Simulation summary

formula & case & theory & remark & ionization potential change ΔI compared with the bare slab (bulk valence band top to vacuum level, both faces averaged) [eV] \\
\hline
free-standing (100) slab of antipolar orthorhombic (Pbca) Hf$_{0.5}$Zr$_{0.5}$O$_{2}$ with 6 cation layers & Miller indices referred to a 10.0 × 5.2 × 5.1 Å cell, alternating Hf and Zr planes, 2 NH$_{3}$ adsorbed per 27 Å² cell on each surface & one-shot HSE06 on r2SCAN+rVV10 orbitals and geometries & not checked against measurements; the bare film is only metastable; sensitive to the arrangement of H & -3.21 \\